Calculated properties

At the r²SCAN level, the (100) surface of cubic OTiZr3 in Pm-3m shows a surface energy of 1.63 J/m2. At the r²SCAN level, the (11-2) surface of monoclinic Ca5N6Si2 in C2/m shows a surface energy of 1.02 J/m2.